Computed values

r²SCAN predicts that Ho<sub>2</sub>Ni<sub>2</sub>Al (space group Immm) has a B<sub>0</sub> of 100 GPa.